(V_O + 2H) defect near the interface of Al2O3 with the GaN(0001) substrate, 4.8 Å inside the a-Al2O3 layer, measured from interface 1 with the Ga-face (0001) of GaN; HISS (remark: one site in one model; not checked against measurements); Eb relative to 2 free H atoms (positive if bound), at fixed charge q = 0: 4.88 eV; Eb relative to 2 isolated H atoms (Eb > 0 if bound), EF at the conduction band minimum of GaN: 4.88 eV